Calculated properties

1. Zr3WN6 [Cmc21], neutral W vacancy, 40-atom cell, from the pure elements: MACE-MPA-0 (machine-learned potential) energy of formation 3.92 eV
2. Ga2AlN2As [Pm], neutral V_N (site 4 of 4), 24-atom cell, from the pure elements: DFT (PBEsol) energy of formation 2.63 eV
3. Ga4Al2BP7 [R3m], neutral V_Ga (site 3 of 4), 56-atom cell, from the pure elements: r2SCAN meta-GGA (remark: doubtful) energy of formation 4.44 eV
4. La3GeSe2 [Immm], neutral La_i, 30-atom cell, from the pure elements: HSE06 hybrid DFT (remark: doubtful: it includes the strain energy of another functional's geometry) energy of formation 4.23 eV
5. In3GaAl3P7 [Cm], neutral V_P (site 7 of 7), 42-atom cell, from the pure elements: r2SCAN meta-GGA energy of formation 2.47 eV
6. HfNiZn11 [P-1], neutral V_Zn (next to 1 Hf, 1 Ni and 12 Zn), 26-atom cell, from the pure elements: r2SCAN meta-GGA energy of formation 1.14 eV
7. Zn3GeSb4 [I-42m], neutral Ge_Zn (site 1 of 2), 32-atom cell, from the pure elements: PET-OMAD-S (machine-learned potential) energy of formation -0.46 eV
8. Ga7P3As3Sb [Cm], neutral As interstitial, 42-atom cell, from the pure elements: DFT (PBEsol) energy of formation 2.53 eV